DFT results

With r²SCAN, we obtain for the (301) monoclinic Ru$_{2}$O$_{5}$ surface (space group No. 15) a work function of 6.33 eV.
With HSE06, we obtain for rhombohedral CdAlAsS (space group No. 160) a computed smallest valence-to-conduction band separation at the same k-point of 2.19 eV.